DFT results

PBEsol gives the indium niobium carbide InNbC2 in P3m1 (P3m1 site ordering, fraction of unlike pairs = 25%) an energy of formation of 0.60 eV/atom.
MACE-MPA-0 (machine-learned potential) predicts that the hafnium zirconium selenide HfZr3Se8 in I-42m has an energy of formation of -1.06 eV/atom.
PBEsol predicts that the indium aluminum oxide InAlO3 in R-3c has an energy of formation of -2.33 eV/atom.
PET-OMat-S (machine-learned potential) predicts that the Co-Ni-Rh-Al compound CoNi2RhAl4 in Fmm2 has an energy of formation of -0.72 eV/atom.
PBEsol+D3(BJ) predicts that Ga2PSb in P-4m2 has an energy of formation of -0.15 eV/atom.
PET-OMAD-S (machine-learned potential) gives galena (lead monosulfide) in Fm-3m an energy of formation of -0.55 eV/atom. As measured, it has a formation enthalpy of -100 kJ/mol (298 K).
r2SCAN predicts that the magnesium cadmium aluminum oxide MgCdAl4O8 in F-43m has an energy of formation of -3.01 eV/atom.
rev-vdW-DF2 predicts that In7GaTeSe7 in P3m1 has an energy of formation of -0.45 eV/atom.
PET-OMAD-S (machine-learned potential) predicts that Al2NP in Cm has an energy of formation of -0.75 eV/atom.
MACE-MPA-0 (machine-learned potential) predicts that the Ta-Ru-Co compound TaRu2Co in P4/mmm has an energy of formation of -0.19 eV/atom.
PBE gives the Au-Ni-Cu-Ga compound AuNiCu4Ga4 in P4mm (remark: doubtful: it includes the strain energy of another functional's geometry) an energy of formation of -0.02 eV/atom.
PBE predicts that the potassium tantalum vanadium oxide K2TaVO6 in P4/mmm has an energy of formation of -2.35 eV/atom.